Relaxed structures from a DFT study of these cases:
- an As dangling bond (backed by two Ga) with added NH2 near the interface of Al2O3 on As-terminated GaAs(001)
- an As dangling bond (backed by two Ga) near the interface of Al2O3 on As-terminated GaAs(001)

They can include metastable forms and reference structures, such as a clean host or a free molecule. Learned potentials proposed many of the starting structures, and made any amorphous part.

A periodic cell (Al56As56Ga48H5NO78), relaxed in r2SCAN:
244
Lattice="11.3358 0 0 0 11.3358 0 -0.0883 -0.3394 31.3893" pbc="T T T"
As 9.63 3.463 0.06
As 3.647 3.524 0.273
As 1.134 6.527 0.279
As 7.545 7.296 0.309
As 0.88 0.391 0.387
H 0.068 5.469 0.517
As 10.33 10.012 0.558
As 4.863 10.142 0.742
As 6.572 0.578 0.925
Ga 8.586 5.274 1.404
Ga 11.175 2.509 1.624
Ga 2.716 5.264 1.698
Ga 5.391 2.67 1.757
Ga 0.047 8.062 1.819
Ga 5.908 8.168 1.876
Ga 2.767 11.01 1.891
Ga 8.588 10.93 2.083
As 7.087 3.961 3.012
As 4.252 6.729 3.053
As 9.853 6.669 3.129
As 1.331 3.839 3.157
As 4.14 1.155 3.289
As 9.953 1.15 3.297
As 1.455 9.475 3.258
As 7.158 9.524 3.452
Ga 5.665 5.317 4.499
Ga 8.432 2.56 4.578
Ga 11.289 5.283 4.561
Ga 2.886 8.06 4.619
Ga 0.018 10.963 4.636
Ga 2.729 2.535 4.685
Ga 8.563 8.034 4.72
Ga 5.625 11.025 4.663
As 7.08 1.099 6.027
As 4.246 3.939 6.001
As 9.877 3.91 6.033
As 1.418 6.667 6.003
As 7.045 6.67 6.049
As 4.237 9.546 6.038
As 1.393 1.045 6.081
As 9.955 9.536 6.058
Ga 5.651 2.506 7.418
Ga 0.04 8.113 7.432
Ga 5.663 8.139 7.449
Ga 8.504 10.976 7.438
Ga 11.293 2.47 7.452
Ga 2.833 5.306 7.462
Ga 8.474 5.289 7.471
Ga 2.83 10.963 7.47
As 4.267 1.071 8.842
As 9.924 6.721 8.837
As 9.909 1.048 8.885
As 1.406 3.872 8.866
As 7.064 3.872 8.875
As 4.244 6.737 8.88
As 1.423 9.525 8.867
As 7.087 9.554 8.863
Ga 2.856 2.468 10.274
Ga 8.486 2.469 10.291
Ga -0.02 5.302 10.265
Ga 5.669 5.31 10.274
Ga 2.824 8.138 10.309
Ga 8.511 8.117 10.265
Ga 0.004 10.933 10.273
Ga 5.681 11.003 10.271
As 1.465 1 11.657
As 7.102 1.054 11.724
As 4.259 3.918 11.698
As 9.867 3.932 11.695
As 1.402 6.689 11.704
As 7.126 6.674 11.7
As 9.908 9.522 11.694
As 4.248 9.592 11.679
Ga 0.009 2.459 12.934
Ga 5.686 8.138 12.993
Ga 5.734 2.557 13.102
Ga 2.82 5.295 13.146
Ga 11.278 8.06 13.106
Ga 8.513 10.936 13.132
Ga 2.881 10.988 13.18
Ga 8.476 5.288 13.264
As 10.005 1.082 14.393
As 1.371 3.772 14.425
As 4.349 1.174 14.516
As 4.306 6.797 14.47
As 1.372 9.474 14.485
As 7.042 9.474 14.487
As 7.072 3.843 14.723
As 9.935 6.713 14.686
Ga 0.121 11.08 15.829
Ga 2.876 8.179 15.917
Ga 5.782 11.045 15.874
Ga 8.717 2.38 16.012
Ga 2.825 2.498 15.955
Ga 11.241 5.006 15.958
Ga 5.521 5.341 16.026
Ga 8.425 8.15 16.047
As 1.95 6.068 16.994
As 9.515 10.135 17.104
As 3.756 10.213 17.139
As 7.642 0.447 17.376
As 1.868 0.626 17.358
As 3.704 4.348 17.406
As 10.18 3.559 17.549
As 7.06 6.686 17.518
H 7.368 2.756 17.982
H 6.152 3.762 18.331
H 1.493 6.311 18.413
N 7.087 3.49 18.62
Al 8.475 4.968 18.754
Al 10.007 9.891 19.452
Al 4.259 10.313 19.506
O 9.684 6.061 19.646
Al 6.372 7.418 19.72
O 10.87 8.359 19.874
O 5.058 8.774 20.023
O 5.346 0.366 20.06
O 8.399 10.153 20.132
O 2.207 7.518 20.226
O 2.578 10.342 20.166
O 2.696 1.987 20.276
Al 7.293 0.16 20.36
O 5.094 6.294 20.441
Al 1.173 9.097 20.373
O 0.065 10.672 20.369
Al 1.467 0.588 20.458
O 8.285 1.635 20.536
Al 7.164 3.124 20.539
O 5.319 3.302 20.515
Al 4.401 1.82 20.632
O 0.254 1.973 20.618
O 8.174 4.52 20.588
O 0.35 4.655 20.635
Al 3.918 7.595 20.696
O 2.817 4.714 20.82
Al 1.532 5.935 20.808
Al 9.571 7.402 20.84
O 7.731 7.768 20.773
Al 1.518 3.289 20.949
Al 9.901 4.799 21.007
Al 4.552 4.755 21.192
Al 9.979 1.703 21.311
Al 7.868 9.227 21.877
O 9.792 3.278 22.144
O 9.608 8.914 22.112
O 7.199 10.917 22.13
O 9.835 6.152 22.186
O 1.045 9.069 22.15
O 1.752 0.605 22.312
O 4.347 1.689 22.39
O 3.748 7.736 22.433
Al 10.915 10.121 22.414
O 10.145 0.404 22.492
O 6.961 2.833 22.5
O 1.337 6.387 22.528
O 1.49 3.451 22.9
O 4.828 4.601 22.895
O 4.144 10.241 22.947
Al 2.06 7.94 23.02
Al 3.383 0.375 23.063
O 6.678 8.514 23.168
Al 8.495 3.087 23.327
Al 4.937 8.804 23.268
Al 5.451 2.612 23.424
Al 1.336 1.81 23.584
Al 1.308 5.068 23.711
Al 7.498 0.26 23.75
Al 9.531 5.954 23.885
O 8.622 1.585 24.204
O 11.18 10.329 24.208
O 8.455 4.532 24.317
O 5.991 0.923 24.379
Al 10.025 0.438 24.523
O 2.714 1.119 24.528
O 8.745 7.408 24.466
O -0.04 1.799 24.625
Al 4.597 5.068 24.618
O 11.089 5.367 24.649
O 2.744 5.61 24.619
O 8.639 10.437 24.559
O 2.054 8.517 24.675
Al 6.743 7.664 24.828
O 4.962 3.32 24.945
O 4.922 8.235 24.939
O 6.277 5.943 25.059
Al 9.108 8.912 25.343
Al 0.766 9.535 25.423
Al 7.498 4.876 25.819
Al 3.486 8.985 25.811
Al 5.6 0.349 26.006
O 4.23 10.583 25.968
Al 2.838 0.541 26.213
O 7.565 8.533 26.271
O 10.716 8.753 26.305
Al -0.029 1.984 26.399
Al 2.72 6.013 26.403
O 1.882 10.357 26.439
O 10.283 0.522 26.519
O 4.141 5.022 26.506
Al 10.815 5.107 26.463
O 8.991 5.599 26.603
Al 4.734 3.369 26.72
O 4.452 1.506 26.847
O 1.694 1.875 26.839
O 6.976 0.044 26.943
O 10.614 3.465 26.985
O 6.56 3.818 26.959
O 1.116 5.608 26.977
O 3.157 7.671 26.972
Al 7.703 8.398 27.994
Al 11.105 8.681 28.119
Al 10.317 0.316 28.288
O 3.756 3.143 28.432
Al 8.829 5.645 28.383
O 7.418 6.729 28.488
Al 1.711 2.357 28.583
O 9.395 8.598 28.631
Al 6.934 0.133 28.657
Al 6.813 3.562 28.731
O 10.536 5.513 28.704
O 1.033 7.619 28.693
O 0.179 10.338 28.683
Al 4.438 1.394 28.755
O 11.192 1.768 28.755
Al 2.954 7.703 28.767
O 8.482 4.011 28.885
Al 1.032 5.735 28.908
O 5.134 -0.242 29.01
O 6.234 1.924 28.999
O 8.791 0.005 29.13
O 2.653 0.884 29.075
Al 10.533 3.538 29.077
O 2.902 5.891 29.07
O 1.058 3.894 29.162
O 7.093 9.522 29.238
O 4.838 7.778 29.296
O 5.662 4.852 29.394
O 2.943 9.422 29.383
Al 3.904 4.486 29.626
Al 1.746 10.736 29.553
Al 6.106 6.559 29.738
Al 4.763 9.536 29.74
Al 8.789 9.718 29.969
H 6.861 0.406 30.859

A periodic cell (Al56As56Ga48H5NO78, charge +1, net moment 1 μB), relaxed in r2SCAN:
244
Lattice="11.3358 0 0 0 11.3358 0 -0.0883 -0.3394 31.3893" pbc="T T T"
As 10.142 4.002 0.198
As 3.613 3.546 0.274
As 1.226 6.629 0.278
As 7.519 7.336 0.334
As 0.867 0.402 0.387
H 11.248 5.154 0.369
As 10.319 10.024 0.567
As 4.837 10.157 0.742
As 6.543 0.583 0.931
Ga 8.496 5.408 1.566
Ga 11.286 2.478 1.731
Ga 2.717 5.302 1.71
Ga 5.345 2.675 1.758
Ga 0.053 8.073 1.824
Ga 5.875 8.2 1.903
Ga 2.751 11.026 1.909
Ga 8.561 10.931 2.087
As 7.049 3.96 3.022
As 4.233 6.759 3.078
As 1.362 3.881 3.212
As 9.863 6.724 3.186
As 4.121 1.172 3.307
As 9.909 1.178 3.292
As 1.437 9.498 3.272
As 7.136 9.548 3.473
Ga 5.647 5.355 4.527
Ga 8.412 2.594 4.612
Ga 11.277 5.303 4.611
Ga 2.867 8.091 4.649
Ga 0.005 10.996 4.647
Ga 2.742 2.559 4.734
Ga 5.607 11.052 4.689
Ga 8.548 8.085 4.767
As 7.053 1.134 6.045
As 4.244 3.973 6.029
As 1.398 6.703 6.025
As 1.37 1.077 6.094
As 9.852 3.939 6.057
As 7.031 6.7 6.065
As 4.214 9.578 6.056
As 9.941 9.587 6.08
Ga 5.629 2.539 7.459
Ga 11.267 2.494 7.479
Ga 2.811 5.337 7.486
Ga 8.449 5.321 7.506
Ga 0.016 8.147 7.463
Ga 5.64 8.169 7.471
Ga 2.802 10.992 7.498
Ga 8.478 11.015 7.461
As 4.232 1.103 8.866
As 9.873 1.082 8.902
As 1.375 3.906 8.873
As 7.037 3.908 8.903
As 4.216 6.77 8.89
As 9.894 6.759 8.86
As 1.395 9.558 8.89
As 7.061 9.59 8.869
Ga 2.804 2.499 10.299
Ga 8.45 2.496 10.322
Ga 11.284 5.327 10.288
Ga 5.634 5.352 10.299
Ga 2.802 8.169 10.331
Ga 8.477 8.16 10.29
Ga 5.657 11.033 10.291
Ga 11.295 10.962 10.294
As 1.391 1.043 11.669
As 4.219 3.949 11.7
As 9.826 3.961 11.709
As 1.373 6.719 11.709
As 7.076 6.734 11.715
As 4.228 9.626 11.687
As 9.862 9.566 11.721
As 7.072 1.077 11.751
Ga 11.245 2.461 12.988
Ga 5.666 8.208 13.048
Ga 5.675 2.574 13.109
Ga 11.248 8.094 13.108
Ga 2.833 11.029 13.149
Ga 2.789 5.326 13.157
Ga 8.419 5.326 13.25
Ga 8.486 10.982 13.198
As 1.331 3.788 14.411
As 1.36 9.519 14.446
As 9.949 1.101 14.511
As 4.259 1.202 14.498
As 4.274 6.83 14.483
As 7.037 9.513 14.569
As 7.013 3.887 14.696
As 9.883 6.739 14.651
Ga 11.197 5.05 15.884
Ga 2.804 8.198 15.891
Ga 0.09 10.996 15.892
Ga 5.679 11.083 15.857
Ga 2.769 2.532 15.967
Ga 5.45 5.313 16.013
Ga 8.532 2.405 16.07
Ga 8.524 8.227 16.112
As 1.853 6.123 16.978
As 3.703 10.205 17.137
As 9.536 10.181 17.134
As 1.849 0.624 17.385
As 3.619 4.413 17.404
As 7.071 0.939 17.508
As 10.122 3.583 17.483
As 7.043 6.68 17.49
N 5.657 2.273 17.624
H 4.771 1.825 17.849
H 5.831 2.965 18.342
H 1.347 6.391 18.382
Al 8.707 5.21 18.569
Al 10.061 9.846 19.391
Al 4.265 10.257 19.485
O 9.756 6.112 19.664
Al 6.419 7.391 19.712
O 10.925 8.333 19.933
O 5.091 8.73 20.007
O 5.329 0.28 20.098
O 8.198 4.34 20.143
O 8.447 10.129 20.128
Al 7.293 0.119 20.249
O 2.262 7.492 20.219
O 2.599 10.309 20.167
O 2.759 1.987 20.258
Al 1.504 0.569 20.387
Al 1.217 9.073 20.377
O 0.084 10.654 20.402
O 5.506 3.252 20.455
O 5.156 6.254 20.452
O 8.27 1.601 20.553
Al 4.472 1.787 20.584
O 0.284 1.961 20.596
O 0.38 4.63 20.603
Al 3.968 7.549 20.692
Al 7.279 3.072 20.84
O 2.868 4.684 20.807
Al 1.572 5.912 20.764
O 7.77 7.744 20.781
Al 1.56 3.267 20.919
Al 9.91 4.755 20.894
Al 9.617 7.422 20.891
Al 4.614 4.704 21.145
Al 10.006 1.655 21.266
Al 7.904 9.239 21.847
O 9.712 3.266 22.052
O 9.764 6.054 22.144
O 9.637 8.893 22.145
O 7.225 10.917 22.107
O 1.092 9.054 22.155
O 1.796 0.612 22.27
O 4.422 1.689 22.354
O 3.793 7.712 22.43
Al 10.961 10.121 22.367
O 10.166 0.403 22.489
O 1.353 6.369 22.491
O 7.036 2.905 22.61
O 1.505 3.438 22.871
O 4.869 4.528 22.86
Al 3.421 0.379 23.017
Al 2.1 7.914 23.003
O 4.157 10.23 22.983
O 6.713 8.517 23.165
Al 4.97 8.797 23.259
Al 8.604 3.054 23.416
Al 1.367 1.794 23.548
Al 5.472 2.597 23.451
Al 7.532 0.218 23.737
Al 1.342 5.054 23.672
Al 9.559 5.935 23.861
O 8.66 1.541 24.232
O 11.233 10.33 24.178
O 6.037 0.931 24.369
O 8.53 4.508 24.363
Al 10.069 0.402 24.508
O 2.755 1.126 24.495
O 8.778 7.377 24.459
O -0.014 1.803 24.592
Al 4.625 5.053 24.585
O 11.123 5.363 24.617
O 2.782 5.595 24.581
O 8.678 10.408 24.555
O 2.085 8.471 24.668
Al 6.765 7.657 24.812
O 4.953 8.223 24.934
O 4.982 3.317 24.955
O 6.309 5.924 25.022
Al 9.139 8.882 25.329
Al 0.805 9.512 25.386
Al 7.527 4.886 25.822
Al 3.515 8.988 25.797
Al 5.636 0.353 25.997
O 4.27 10.584 25.963
Al 2.874 0.532 26.177
O 7.598 8.503 26.266
O 10.751 8.745 26.283
Al 0.01 1.979 26.36
Al 10.842 5.123 26.425
Al 2.749 6.031 26.361
O 1.922 10.342 26.397
O 10.326 0.522 26.503
O 4.164 5.033 26.492
O 9.016 5.598 26.62
Al 4.753 3.381 26.723
O 4.485 1.509 26.841
O 1.722 1.857 26.828
O 7.012 0.049 26.935
O 1.143 5.621 26.944
O 10.654 3.47 26.951
O 6.591 3.832 26.964
O 3.186 7.675 26.967
Al 7.739 8.386 27.991
Al 11.14 8.688 28.095
Al 10.345 0.322 28.27
O 3.779 3.142 28.429
Al 8.856 5.628 28.396
O 7.456 6.719 28.516
Al 6.961 0.118 28.648
Al 1.761 2.359 28.566
O 9.433 8.604 28.618
Al 4.468 1.387 28.742
Al 6.846 3.556 28.725
O 10.568 5.501 28.689
O 1.055 7.614 28.68
O 0.209 10.346 28.668
O 11.196 1.785 28.755
Al 2.977 7.702 28.761
Al 10.577 3.546 28.948
O 8.538 3.969 28.907
Al 1.065 5.737 28.87
O 5.161 -0.249 29.001
O 6.265 1.921 29.003
O 8.822 0.027 29.131
O 2.681 0.886 29.081
O 1.089 3.898 29.113
O 2.924 5.89 29.073
O 7.137 9.526 29.225
O 4.862 7.783 29.295
O 5.694 4.843 29.402
O 2.955 9.425 29.375
Al 3.927 4.485 29.63
Al 1.766 10.743 29.553
Al 6.121 6.559 29.748
Al 4.766 9.54 29.74
Al 8.827 9.729 29.951
H 6.834 0.397 30.861

A periodic cell (Al56As56Ga48H5NO78, charge +2), relaxed in r2SCAN:
244
Lattice="11.3358 0 0 0 11.3358 0 -0.0883 -0.3394 31.3893" pbc="T T T"
As 10.137 4.02 0.219
As 3.607 3.545 0.279
As 1.149 6.559 0.302
As 7.515 7.34 0.341
As 0.863 0.406 0.389
H 11.3 5.27 0.411
As 10.314 10.029 0.571
As 4.832 10.16 0.742
As 6.537 0.586 0.934
Ga 8.489 5.418 1.569
Ga 11.275 2.477 1.725
Ga 2.707 5.287 1.716
Ga 5.339 2.673 1.757
Ga 0.03 8.074 1.826
Ga 5.866 8.204 1.9
Ga 2.747 11.028 1.907
Ga 8.552 10.933 2.089
As 7.043 3.961 3.022
As 4.219 6.764 3.074
As 1.349 3.875 3.223
As 9.85 6.728 3.202
As 4.113 1.173 3.309
As 9.898 1.182 3.297
As 1.432 9.494 3.268
As 7.126 9.549 3.475
Ga 5.636 5.356 4.52
Ga 8.402 2.6 4.612
Ga 11.268 5.305 4.614
Ga 2.855 8.089 4.648
Ga -0.005 10.995 4.64
Ga 2.732 2.552 4.737
Ga 5.597 11.053 4.686
Ga 8.535 8.091 4.774
As 7.045 1.135 6.042
As 4.236 3.974 6.023
As 1.391 6.703 6.027
As 1.361 1.071 6.095
As 9.844 3.939 6.059
As 7.019 6.699 6.063
As 4.205 9.578 6.054
As 9.934 9.59 6.082
Ga 5.621 2.542 7.455
Ga 11.258 2.493 7.474
Ga 2.805 5.337 7.482
Ga 8.439 5.323 7.503
Ga 0.008 8.148 7.461
Ga 5.63 8.171 7.467
Ga 2.793 10.991 7.494
Ga 8.47 11.019 7.456
As 4.228 1.101 8.858
As 9.868 1.081 8.897
As 1.372 3.902 8.865
As 7.031 3.907 8.897
As 4.212 6.768 8.883
As 9.888 6.757 8.856
As 1.39 9.556 8.886
As 7.055 9.59 8.861
Ga 2.8 2.501 10.293
Ga 8.444 2.495 10.315
Ga 11.28 5.326 10.283
Ga 5.628 5.353 10.293
Ga 2.798 8.171 10.325
Ga 8.47 8.162 10.281
Ga 5.653 11.034 10.284
Ga 11.29 10.963 10.286
As 1.392 1.039 11.658
As 7.071 1.074 11.742
As 4.218 3.946 11.69
As 9.825 3.954 11.702
As 1.375 6.716 11.699
As 7.074 6.732 11.701
As 4.23 9.622 11.676
As 9.861 9.564 11.709
Ga 11.251 2.458 12.984
Ga 5.664 8.202 13.04
Ga 5.674 2.575 13.102
Ga 11.244 8.097 13.098
Ga 2.834 11.027 13.137
Ga 2.789 5.329 13.152
Ga 8.416 5.328 13.237
Ga 8.486 10.979 13.189
As 1.334 3.788 14.401
As 1.369 9.512 14.428
As 9.944 1.097 14.505
As 4.256 1.201 14.48
As 4.275 6.83 14.475
As 9.886 6.734 14.633
As 7.033 9.515 14.555
As 7.012 3.894 14.68
Ga 5.678 11.089 15.841
Ga 11.2 5.053 15.882
Ga 2.81 8.202 15.889
Ga 0.115 11.008 15.875
Ga 8.532 2.421 16.049
Ga 2.773 2.534 15.96
Ga 5.45 5.314 16.009
Ga 8.501 8.21 16.095
As 1.855 6.129 16.969
As 9.609 10.105 17.119
As 3.711 10.212 17.133
As 1.858 0.629 17.376
As 3.62 4.414 17.397
As 7.077 0.95 17.473
As 10.126 3.58 17.47
As 7.044 6.675 17.489
N 5.667 2.278 17.611
H 4.787 1.818 17.837
H 5.844 2.949 18.347
H 1.35 6.399 18.37
Al 8.714 5.206 18.569
Al 10.06 9.851 19.41
Al 4.269 10.258 19.488
O 9.761 6.109 19.663
Al 6.419 7.392 19.716
O 10.923 8.334 19.933
O 5.091 8.729 20.003
O 5.343 0.281 20.095
O 8.205 4.333 20.135
O 8.441 10.131 20.121
O 2.261 7.489 20.215
O 2.601 10.311 20.161
Al 7.291 0.112 20.294
O 2.763 1.98 20.258
Al 1.508 0.566 20.407
Al 1.218 9.07 20.377
O 0.087 10.655 20.399
O 5.51 3.25 20.451
O 5.157 6.253 20.45
O 8.268 1.597 20.553
Al 4.476 1.785 20.592
O 0.288 1.958 20.6
O 0.383 4.628 20.601
Al 3.967 7.548 20.693
Al 7.283 3.072 20.843
O 2.871 4.681 20.804
Al 1.575 5.909 20.768
O 7.773 7.742 20.78
Al 1.564 3.265 20.921
Al 9.915 4.753 20.897
Al 9.62 7.418 20.891
Al 4.618 4.703 21.147
Al 10.009 1.653 21.271
Al 7.903 9.225 21.863
O 9.711 3.264 22.051
O 9.764 6.052 22.144
O 9.639 8.891 22.143
O 7.231 10.907 22.121
O 1.093 9.053 22.155
O 1.802 0.608 22.277
O 4.426 1.689 22.358
O 3.793 7.71 22.43
Al 10.963 10.117 22.377
O 10.168 0.399 22.491
O 1.354 6.368 22.491
O 7.039 2.904 22.611
O 1.51 3.437 22.87
O 4.873 4.526 22.861
Al 3.429 0.378 23.026
Al 2.1 7.912 23.006
O 4.169 10.231 22.971
O 6.713 8.508 23.167
Al 4.97 8.793 23.262
Al 8.606 3.054 23.42
Al 5.476 2.597 23.456
Al 1.372 1.794 23.553
Al 1.345 5.053 23.672
Al 7.536 0.215 23.751
Al 9.56 5.935 23.862
O 8.664 1.539 24.236
O 11.237 10.329 24.184
O 6.039 0.931 24.372
O 8.532 4.507 24.366
Al 10.073 0.401 24.515
O 2.76 1.126 24.5
O 8.782 7.377 24.461
O -0.01 1.803 24.593
Al 4.63 5.053 24.587
O 11.126 5.363 24.616
O 2.786 5.596 24.578
O 8.683 10.405 24.562
O 2.088 8.472 24.67
Al 6.765 7.655 24.819
O 4.954 8.224 24.938
O 4.991 3.32 24.96
O 6.311 5.924 25.026
Al 9.143 8.878 25.338
Al 0.808 9.511 25.393
Al 7.529 4.885 25.826
Al 3.517 8.99 25.801
Al 5.637 0.356 26
O 4.272 10.587 25.963
Al 2.876 0.532 26.182
O 7.6 8.5 26.271
O 10.755 8.743 26.29
Al 0.015 1.982 26.36
Al 10.845 5.125 26.422
Al 2.751 6.034 26.355
O 1.926 10.341 26.406
O 10.331 0.526 26.508
O 4.162 5.033 26.496
O 9.019 5.596 26.623
Al 4.756 3.384 26.728
O 4.486 1.512 26.846
O 1.724 1.857 26.834
O 7.015 0.05 26.935
O 1.146 5.626 26.945
O 10.661 3.473 26.954
O 6.594 3.836 26.974
O 3.187 7.675 26.97
Al 7.74 8.384 27.996
Al 11.142 8.689 28.101
Al 10.347 0.328 28.275
O 3.778 3.144 28.437
Al 8.86 5.627 28.399
O 7.46 6.718 28.524
Al 6.963 0.122 28.647
Al 1.766 2.363 28.57
O 9.435 8.605 28.624
Al 4.471 1.388 28.744
Al 6.851 3.556 28.733
O 10.572 5.503 28.695
O 1.057 7.616 28.692
O 0.209 10.349 28.675
O 11.195 1.79 28.768
Al 2.981 7.704 28.762
Al 10.583 3.552 28.941
O 8.547 3.967 28.919
Al 1.068 5.74 28.865
O 5.164 -0.247 29.002
O 6.267 1.922 29.008
O 8.823 0.031 29.134
O 2.684 0.889 29.088
O 1.092 3.902 29.118
O 2.923 5.897 29.096
O 7.138 9.526 29.23
O 4.866 7.784 29.297
O 5.696 4.842 29.412
O 2.958 9.425 29.382
Al 1.77 10.744 29.55
Al 3.927 4.488 29.635
Al 6.122 6.559 29.749
Al 4.772 9.541 29.738
Al 8.828 9.734 29.949
H 6.826 0.407 30.866

A periodic cell (Al56As56Ga48H5NO78), relaxed in r2SCAN:
244
Lattice="11.3358 0 0 0 11.3358 0 -0.0883 -0.3394 31.3893" pbc="T T T"
As 9.637 3.472 0.054
As 3.647 3.532 0.272
As 1.133 6.536 0.272
As 7.552 7.312 0.315
As 0.882 0.407 0.382
H 0.066 5.48 0.509
As 10.336 10.027 0.559
As 4.865 10.158 0.741
As 6.575 0.593 0.923
Ga 8.587 5.285 1.406
Ga 11.171 2.525 1.633
Ga 2.714 5.277 1.697
Ga 5.389 2.682 1.761
Ga 0.047 8.073 1.817
Ga 5.906 8.182 1.88
Ga 2.764 11.025 1.892
Ga 8.585 10.944 2.084
As 7.081 3.978 3.01
As 4.244 6.746 3.052
As 9.848 6.685 3.126
As 1.325 3.857 3.159
As 4.132 1.171 3.289
As 9.944 1.167 3.3
As 1.448 9.491 3.256
As 7.152 9.542 3.454
Ga 5.655 5.335 4.502
Ga 8.418 2.578 4.583
Ga 11.278 5.301 4.566
Ga 2.875 8.078 4.623
Ga 0.009 10.978 4.64
Ga 2.718 2.55 4.688
Ga 8.554 8.049 4.722
Ga 5.612 11.042 4.667
As 7.057 1.124 6.03
As 9.859 3.933 6.035
As 4.229 3.96 6.001
As 1.4 6.69 6.004
As 7.031 6.69 6.049
As 4.22 9.568 6.041
As 1.377 1.064 6.084
As 9.941 9.555 6.059
Ga 5.624 2.53 7.43
Ga 0.021 8.132 7.444
Ga 8.483 10.998 7.434
Ga 11.269 2.488 7.455
Ga 2.812 5.327 7.462
Ga 8.455 5.311 7.481
Ga 5.646 8.161 7.451
Ga 2.811 10.984 7.481
As 9.898 6.747 8.85
As 4.238 1.096 8.856
As 9.876 1.071 8.882
As 1.377 3.898 8.861
As 7.036 3.9 8.883
As 4.218 6.761 8.875
As 1.398 9.549 8.877
As 7.065 9.582 8.859
Ga 2.807 2.493 10.284
Ga 8.451 2.487 10.3
Ga 5.638 5.344 10.282
Ga 11.287 5.318 10.275
Ga 2.806 8.161 10.315
Ga 8.483 8.153 10.275
Ga 5.664 11.027 10.277
Ga 11.298 10.956 10.276
As 1.393 1.038 11.66
As 7.077 1.072 11.743
As 4.222 3.944 11.692
As 9.826 3.951 11.698
As 1.376 6.713 11.701
As 7.079 6.728 11.705
As 4.231 9.619 11.678
As 9.866 9.561 11.713
Ga 11.248 2.455 12.98
Ga 5.672 8.204 13.04
Ga 5.679 2.57 13.1
Ga 2.793 5.322 13.148
Ga 11.253 8.091 13.1
Ga 2.837 11.024 13.138
Ga 8.423 5.321 13.238
Ga 8.491 10.978 13.191
As 1.331 3.786 14.406
As 1.363 9.517 14.444
As 9.953 1.098 14.511
As 4.262 1.198 14.492
As 4.279 6.827 14.48
As 9.884 6.736 14.646
As 7.04 9.511 14.568
As 7.017 3.885 14.692
Ga 11.199 5.05 15.881
Ga 2.81 8.197 15.887
Ga 0.094 10.994 15.893
Ga 5.683 11.083 15.857
Ga 2.772 2.529 15.959
Ga 5.455 5.31 16.012
Ga 8.535 2.406 16.068
Ga 8.527 8.226 16.111
As 1.858 6.123 16.975
As 3.707 10.206 17.143
As 9.543 10.175 17.14
As 1.854 0.625 17.384
As 3.621 4.41 17.401
As 7.075 0.94 17.511
As 10.121 3.589 17.486
As 7.046 6.68 17.5
N 5.665 2.279 17.628
H 4.778 1.83 17.848
H 5.838 2.962 18.354
H 1.358 6.394 18.379
Al 8.711 5.213 18.585
Al 10.058 9.85 19.403
Al 4.263 10.265 19.495
O 9.756 6.114 19.685
Al 6.417 7.397 19.721
O 10.921 8.337 19.945
O 5.088 8.736 20.012
O 5.328 0.289 20.106
O 8.443 10.135 20.134
O 8.199 4.344 20.158
O 2.256 7.493 20.229
O 2.596 10.314 20.174
Al 7.292 0.126 20.267
O 2.757 1.991 20.27
Al 1.501 0.574 20.407
Al 1.212 9.077 20.389
O 0.084 10.658 20.407
O 5.506 3.261 20.467
O 5.151 6.262 20.459
O 8.268 1.609 20.564
Al 4.47 1.795 20.598
O 0.281 1.967 20.609
O 0.379 4.634 20.62
Al 3.963 7.557 20.702
O 2.868 4.687 20.82
Al 1.572 5.914 20.787
O 7.769 7.75 20.79
Al 7.278 3.079 20.859
Al 1.559 3.271 20.942
Al 9.909 4.762 20.919
Al 9.616 7.426 20.911
Al 4.615 4.713 21.162
Al 10.004 1.662 21.283
Al 7.9 9.244 21.861
O 9.708 3.271 22.068
O 7.228 10.925 22.119
O 9.763 6.059 22.169
O 9.634 8.901 22.152
O 1.087 9.057 22.165
O 1.794 0.621 22.284
O 4.421 1.701 22.366
O 3.787 7.721 22.438
Al 10.957 10.127 22.386
O 10.164 0.407 22.497
O 1.35 6.371 22.509
O 7.036 2.911 22.627
O 1.503 3.445 22.889
O 4.874 4.549 22.873
Al 3.422 0.387 23.028
Al 2.095 7.917 23.018
O 4.169 10.244 22.958
O 6.708 8.524 23.168
Al 4.965 8.807 23.267
Al 8.604 3.063 23.439
Al 5.474 2.595 23.472
Al 1.365 1.8 23.573
Al 1.337 5.062 23.702
Al 7.537 0.223 23.752
Al 9.563 5.941 23.894
O 8.662 1.545 24.245
O 11.236 10.339 24.19
O 6.039 0.938 24.377
O 8.526 4.516 24.38
Al 10.072 0.409 24.543
O 2.759 1.128 24.504
O 8.775 7.392 24.46
O -0.014 1.808 24.613
Al 4.626 5.064 24.603
O 11.125 5.374 24.645
O 2.78 5.608 24.596
O 8.682 10.413 24.562
O 2.084 8.488 24.674
Al 6.765 7.665 24.82
O 4.95 8.233 24.938
O 4.96 3.321 24.961
O 6.313 5.933 25.033
Al 9.139 8.888 25.344
Al 0.804 9.524 25.404
Al 7.53 4.898 25.849
Al 3.512 8.999 25.809
Al 5.636 0.363 26.01
O 4.274 10.592 25.956
Al 2.877 0.547 26.194
O 7.591 8.521 26.266
O 10.751 8.751 26.291
Al 0.003 1.991 26.396
Al 2.751 6.032 26.387
O 1.931 10.351 26.406
O 10.328 0.517 26.507
O 4.174 5.046 26.497
Al 10.845 5.123 26.477
O 9.021 5.633 26.619
Al 4.75 3.388 26.736
O 4.482 1.514 26.845
O 1.729 1.877 26.824
O 7.015 0.056 26.939
O 10.635 3.473 26.962
O 6.58 3.833 26.964
O 1.153 5.617 26.969
O 3.188 7.684 26.97
Al 7.727 8.403 27.993
Al 11.136 8.686 28.111
Al 10.349 0.319 28.279
O 3.779 3.155 28.427
Al 8.859 5.664 28.4
O 7.438 6.737 28.493
Al 1.745 2.364 28.571
O 9.424 8.602 28.62
Al 6.963 0.137 28.656
O 11.221 1.778 28.728
Al 6.837 3.573 28.739
O 10.571 5.516 28.692
O 1.061 7.624 28.686
O 0.212 10.343 28.668
Al 4.464 1.399 28.754
Al 2.981 7.711 28.765
O 8.507 4.025 28.879
Al 1.065 5.743 28.912
O 5.16 -0.238 28.999
O 6.258 1.932 28.996
O 8.824 0.014 29.12
O 2.68 0.892 29.072
Al 10.561 3.543 29.082
O 2.931 5.901 29.077
O 1.086 3.899 29.152
O 7.126 9.535 29.23
O 4.861 7.793 29.293
O 5.684 4.86 29.398
O 2.962 9.432 29.378
Al 3.925 4.493 29.637
Al 1.768 10.747 29.561
Al 6.124 6.571 29.744
Al 4.776 9.549 29.743
Al 8.819 9.727 29.963
H 6.866 0.419 30.856
